crystal  space group  system  functional  nearest-neighbor H–Zr distance [Å]  H–Zr stretching force constant for the nearest Zr atom [eV/Å²]  distance between H and its 2nd closest neighboring Zr atom [Å]  radial H–Zr force constant k_r (2nd closest neighbouring Zr atom) [eV/Å²]  interatomic distance r(H–Zr) to the 3rd closest Zr atom [Å]  H–Zr stretching force constant for the 3rd nearest Zr atom [eV/Å²]
monoclinic ZrO2  P21/c  H on O's site, threefold O site, charge +1  PBEsol  2.12  1.7  2.18  0.4  2.19  0.6